[HSE06@PBE] rocksalt lithium chloride, (110) surface, 10.7 Å film: computed VBM–CBM gap = 6.38 eV; vs experiment: bulk LiCl (rock salt, Fm-3m): band gap = 9.4 eV (mostly low-temperature values)
[PBE0@PBE] Hf1 S4 Sn1 (Pc, No. 7), (010) surface, 12.6 Å film: computed VBM–CBM gap = 2.13 eV